Simulation summary

With r2SCAN on PBEsol geometries, we obtain for random substitution of rhodium by zinc in rhodium metal in Fm-3m (defect-to-lattice-site ratio 12.0:100) a N(E_F) of 1.1 states/(eV atom). Calculations on a C atom (bonded to 2 H, O and C) of intact adsorbed EtOH on C-type (bixbyite) In2O3(111) without adsorbates (adsorbed at a surface density of 0.56 × 10¹⁴ per cm²) with PBEsol ΔSCF on r2SCAN+rVV10 geometries (remark: not checked against measurements) yield a C 1s binding energy shift relative to gas-phase C2H5OH (C bonded to 2 H, O and C) of -0.34 eV.